First-principles data

monoclinic GaAl<sub>7</sub>P<sub>8</sub> (space group Pm, #6) (uniaxial strain ∥ [010]: -2%) was studied in hybrid DFT (HSE06), where its calculated E<sub>g</sub>^dir equals 2.733 eV.

Within DFT (PBE), trigonal Ta<sub>3</sub>Mo<sub>3</sub>C<sub>4</sub> (space group P3m1, #156) (biaxially strained by +1.6% in the (0001) plane) is found to have an out-of-plane strain ε<sub>⊥</sub> for the (0001) orientation of -1.154 %.

Within DFT (r2SCAN), Zn6SnGe (space group Pmm2) is found to have an atomic volume of 17.4 Å³/atom.

Within DFT (PBE), InNa3O2 (space group Pmmm) is found to have a volumetric mass density of 3.316 g/cm3, an average nearest-neighbor distance of 2.287 angstrom, a lattice parameter along the a axis of 3.445 angstrom, a cell parameter along the b axis of 4.465 angstrom, a unit cell dimension c of 7.024 angstrom and an average nearest-neighbor distance at the 2-coordinate Na site of 2.341 angstrom.

tetragonal La<sub>2</sub>FeAlO<sub>6</sub> (space group P4/mmm, #123) was studied in TPSS (remark: doubtful), where its maximum atom-resolved spin moment equals 2.108 Bohr magnetons.

Within MACE-MPA-0 (machine-learned potential), cubic germanium selenide (remark: doubtful: it includes the strain energy of another functional's geometry) is found to have a ΔE<sub>f</sub> of -0.22 eV/atom. In the lab, GeSe (Pnma) shows a formation enthalpy of -50.3 kJ/mol, or -0.26066 eV/atom (298.15 K).

Within r2SCAN+rVV10, monoclinic WZr<sub>3</sub>SeTe<sub>7</sub> (space group Pm, #6) is found to have a ΔE<sub>f</sub> of -0.75 eV/atom.

Within PET-OMat-S (machine-learned potential), rhombohedral Fe<sub>3</sub>Sn<sub>2</sub> (space group R-3m, #166) is found to have a ΔE<sub>f</sub> of 0.01 eV/atom.

Within PET-OMat-S (machine-learned potential), rhombohedral Ga<sub>4</sub>In<sub>3</sub>Sb<sub>7</sub> (space group R3m, #160) is found to have a C44 of 19.25 GPa, a VRH Poisson's ratio of 0.270, a theoretical Vickers hardness (H<sub>v</sub>, empirical model) of 3.225 GPa, a v<sub>L</sub> (polycrystal) of 3.564 km/s, an aggregate shear-wave velocity V<sub>S</sub> of 2.002 km/s and a Debye temperature from elastic constants of 207.1 K.

Within DFT (r2SCAN), rhombohedral Zn<sub>2</sub>Ge<sub>2</sub>N<sub>3</sub>Cl<sub>3</sub> (space group R3, #146) is found to have a ΔE<sub>f</sub> of -0.38 eV/atom.

rhombohedral Hf<sub>2</sub>Zr<sub>3</sub>N<sub>5</sub> (space group R-3m, #166) was studied in PET-OMAD-S (machine-learned potential), where its Voigt–Reuss–Hill shear modulus equals 142.1 GPa, its modulus of elasticity (Hill average) equals 358.8 GPa, its C11 equals 429.1 GPa, its C12 equals 139.4 GPa, its C13 equals 186.6 GPa and its C33 equals 378.9 GPa.

In2GaSb3 (space group P3m1) was studied in DFT (PBEsol), where its volumetric mass density equals 5.637 g/cm3, its average nearest-neighbor distance equals 2.735 angstrom, its lattice parameter along the a axis equals 4.516 angstrom, its unit cell dimension c equals 11.08 angstrom and its average nearest-neighbor distance at the 4-coordinate Sb site equals 2.769 angstrom.